According to PW91, ordered Ni₃Ge₀.₅Si₀.₅ (P4/mmm) (remark: doubtful) has a density of electronic states g(E) within roughly 0.2 eV on either side of the Fermi level of 0.481 states/eV per atom.

At the PW91 level, AuCoSi₂ (Pmn2₁) shows a density of electronic states g(E) within roughly 0.2 eV on either side of the Fermi level of 0.374 states/eV per atom.

According to DFT-PBE, fluorite-type CoSi₂ has a density of electronic states g(E) within roughly 0.2 eV on either side of the Fermi level of 0.357 states/eV per atom, a mean Fermi velocity ⟨v_F⟩ of 7.255 10⁵ m/s, a G_VRH of 65.67 GPa, a Hill Young's modulus E_H of 174.9 GPa, a stiffness matrix element C11 of 234.2 GPa and a stiffness matrix element C12 of 142.3 GPa. In the lab, CoSi2 (Fm-3m) shows a Young's modulus of 160 GPa, a C11 of 225 GPa (single crystal, 298 K, ultrasonic) and a C12 of 138 GPa (single crystal, 298 K, ultrasonic).

According to rev-vdW-DF2, ZrN (P63/mmc) (+2.25% biaxial strain in the (10-10) plane) has a density of electronic states g(E) within roughly 0.2 eV on either side of the Fermi level of 0.304 states/eV per atom.

According to DFT (LDA), SSeSn₂Te₂ (P3m1) has a density of electronic states g(E) within roughly 0.2 eV on either side of the Fermi level of 0.455 states/eV per atom.

At the DFT-PBEsol level, Na (Im-3m) shows a density of electronic states g(E) within roughly 0.2 eV on either side of the Fermi level of 0.449 states/eV per atom, a mean Fermi velocity ⟨v_F⟩ of 10.93 10⁵ m/s, a G_VRH of 2.79 GPa, a Hill Young's modulus E_H of 7.50 GPa, a stiffness matrix element C11 of 8.81 GPa and a stiffness matrix element C12 of 7.48 GPa. As measured, it has a shear modulus of 2.53 GPa, a Young's modulus of 6.8 GPa (bcc, 298 K), a C11 of 7.3 GPa (cubic, single crystal, 298 K, adiabatic) and a C12 of 6.22 GPa (single crystal, 299 K, low reliability).

At the AM05 level, Cu₃Ti₂V (P3m1) (at 6 gigapascals) shows a density of electronic states g(E) within roughly 0.2 eV on either side of the Fermi level of 0.876 states/eV per atom.

According to DFT-PBE, CrMo₂N₄Ta (P6̄m2) has a density of electronic states g(E) within roughly 0.2 eV on either side of the Fermi level of 0.468 states/eV per atom.

According to DFT-r2SCAN, CNdRh₃ (Pm3̄m) (biaxially strained by -1.5% in the (001) plane) (remark: doubtful) has a density of electronic states g(E) within roughly 0.2 eV on either side of the Fermi level of 0.159 states/eV per atom.

At the revPBE level, AlAs₂Tl (P4/mmm) (at 3 gigapascals) (remark: doubtful) shows a density of electronic states g(E) within roughly 0.2 eV on either side of the Fermi level of 0.387 states/eV per atom.

At the DFT-r2SCAN level, C₃Nb₂W (P3̄m1) shows a density of electronic states g(E) within roughly 0.2 eV on either side of the Fermi level of 0.398 states/eV per atom.

According to DFT-PBE, Ga₃InP₃Sb (Pmm2) (+1.2% [100] uniaxial strain) has a density of electronic states g(E) within roughly 0.2 eV on either side of the Fermi level of 0.014 states/eV per atom, an E(ε) − E(0) of 0.985 meV per atom and a tension-positive uniaxial stress of 1.145 GPa.

According to DFT-PBE, WSi2 (P6/mmm) has a density of electronic states g(E) within roughly 0.2 eV on either side of the Fermi level of 0.442 states/eV per atom and a mean Fermi velocity ⟨v_F⟩ of 8.125 10⁵ m/s.

At the DFT-PBEsol level, full-Heusler Co₂MnSb (remark: doubtful) shows a density of electronic states g(E) within roughly 0.2 eV on either side of the Fermi level of 0.409 states/eV per atom and a spin polarisation in the vicinity of the Fermi level of 15.28 %.

According to DFT-PBEsol, Ni₃Si (Pm3̄m) (+2% equibiaxial strain in (001), other strain components zero) (remark: doubtful) has a density of electronic states g(E) within roughly 0.2 eV on either side of the Fermi level of 0.470 states/eV per atom.

According to DFT (LDA), ordered Zn₃P₁.₅As₀.₅ (R3̄m) has a density of electronic states g(E) within roughly 0.2 eV on either side of the Fermi level of 0.181 states/eV per atom.